HSE06 gives Ca<sub>6</sub>Cr<sub>2</sub>N<sub>6</sub>H [R-3, rhombohedral] a theoretical direct gap E<sub>g</sub>^dir of 1.13 eV. HSE06 predicts that FrNaSO4 [P21/m] has a theoretical direct gap E<sub>g</sub>^dir of 6.43 eV, a theoretical SOC-corrected band gap of 6.35 eV and a theoretical SOC-corrected minimum direct gap of 6.41 eV.